With HSE06, we obtain for Cs2MgHg2Te4 [I222] a calculated energy band gap of 2.00 eV.
With HSE06, we obtain for rhombohedral Co2Si3Se3 [No. 148] a calculated minimum direct band gap of 1.60 eV.
Calculations on monoclinic La5Co3NbO13 [No. 4] (temperature: 300) with Boltzmann equation in r2SCAN+U (remark: without scattering by spins) yield a mean phonon thermal conductivity κph at 300 K calculated using r2SCAN with a Hubbard U correction of 2.19 W m⁻¹ K⁻¹, a lattice thermal conductivity along the least conductive direction at 300 K (BTE, r2SCAN+U) of 1.96 W m⁻¹ K⁻¹ and a lattice thermal conductivity anisotropy κ_max/κ_min at 300 K (r2SCAN+U, BTE) of 1.26.
With r2SCAN+rVV10, we obtain for the (101) surface plane of defect chalcopyrite ZnGa2Se4 (different surface termination) a surface formation energy of 0.72 J m-2.
Calculations on tetragonal MgAl2SiAs4 [No. 121] (temperature: 300) with r2SCAN yield a κL,c(300 K) from DFT (r2SCAN) + phonon BTE of 37.38 W m⁻¹ K⁻¹.
Calculations on cubic Au3TaTe4 [No. 215] (temperature: 600, bands: hse06, carriers: electrons, doping: 19) with strained cells' stresses (r2SCAN+rVV10) yield a longitudinal (P-wave) modulus fed into AMSET of 56 GPa.
Calculations on LaP [P63/mmc] with r2SCAN yield a ρ of 4.97 g/cc and a cohesive energy of 5.37 eV/atom. In experiments on LaP (Fm-3m), the density is 5.157 g/cm³ (X-ray) and the cohesive energy is 1050 kJ/mol, or 5.441 eV per atom (heats of formation).
Calculations on PbInSeI [Pmn21] with r2SCAN+rVV10 yield a ρ of 6.78 g/cc, an E_hull (compound itself excluded from the hull) of 58 meV per atom and a cohesive energy of 3.00 eV/atom.
With r2SCAN, we obtain for Ba2VN3 [Cmce] a calculated Kane energy parameter of the lowest vertical band-to-band transition of 0.00 eV and a calculated absorption onset offset E_onset − Eg of 0.23 eV.
With r2SCAN, we obtain for the (110) surface plane of orthorhombic CoAsS [No. 31] (without spin polarization) an ionization potential (IP) of 5.16 eV.
Calculations on orthorhombic GaAlTe3 [No. 36] with r2SCAN yield a net magnetization of 0.00 μB/atom.
Calculations on the (114) surface plane of tetragonal TiRh2Pt5BeSi [No. 107] with r2SCAN yield a surface formation energy of 2.11 J m-2.